Calculated properties

formula & symmetry & theory & E(VB) − E(VB−1) [eV] \\
\hline
LiScP₂O₇ & P2₁ & DFT-r2SCAN & 0.00 \\